LDA+SOC gives Sc3CoAu2 (P4/mmm) a mean density of states in a window of roughly ±0.2 eV centred on E_F of 0.786 states/eV per atom and a largest single-site spin moment (m_max) of 0.003 μB.
BLYP gives Cu2LaMgGe2 (P-3m1, trigonal) a mean density of states in a window of roughly ±0.2 eV centred on E_F of 0.438 states/eV per atom.
DFT (LDA) predicts that Ag5Si (P-62m) has a mean density of states in a window of roughly ±0.2 eV centred on E_F of 0.337 states/eV per atom.
DFT (LDA) predicts that Mo5Sc (Cmmm, orthorhombic) has a mean density of states in a window of roughly ±0.2 eV centred on E_F of 0.590 states/eV per atom.
DFT (r2SCAN) gives Ir7Ti (Fm-3m, cubic) ((001) in-plane biaxial strain of +2%) a mean density of states in a window of roughly ±0.2 eV centred on E_F of 0.609 states/eV per atom, a ΔE vs. the undeformed cell of 20.68 meV atom⁻¹ and a mean in-plane normal stress in the tension-positive convention of 11.25 GPa.
r²SCAN-L predicts that ZrTiAg (P4/nmm) has a mean density of states in a window of roughly ±0.2 eV centred on E_F of 0.693 states/eV per atom.
DFT (r2SCAN) predicts that VYOSe2 (C2/m, monoclinic) (pressurized to 10 GPa) has a mean density of states in a window of roughly ±0.2 eV centred on E_F of 0.108 states/eV per atom, a spin polarization near the Fermi level of 82.14 % and a largest single-site spin moment (m_max) of 1.869 μB.
TM predicts that Zn2MnBa2As2O2 (I4/mmm, tetragonal) ((001) in-plane biaxial strain of -1%) has a mean density of states in a window of roughly ±0.2 eV centred on E_F of 0.244 states/eV per atom, a spin polarization near the Fermi level of -64.12 % and a largest single-site spin moment (m_max) of 4.214 μB.
hybrid DFT (HSE06) gives Zn3BaSi (R3m, rhombohedral) (same cell size and shape as BaAu3Si) (remark: doubtful) a mean density of states in a window of roughly ±0.2 eV centred on E_F of 0.479 states/eV per atom.
WC predicts that Al2InMn (I4/mmm, tetragonal) has a mean density of states in a window of roughly ±0.2 eV centred on E_F of 0.369 states/eV per atom, an average v_F of 3.668 10⁵ m/s, a spin polarization near the Fermi level of 58.09 % and a largest single-site spin moment (m_max) of 2.123 μB.
DFT (LDA) gives GaAgSi5 (P4/mmm, tetragonal) (same cell size and shape as AgGaAl5) a mean density of states in a window of roughly ±0.2 eV centred on E_F of 0.397 states/eV per atom.
DFT (LDA) predicts that ZnAuTi4 (P4/mmm, tetragonal) has a mean density of states in a window of roughly ±0.2 eV centred on E_F of 0.734 states/eV per atom.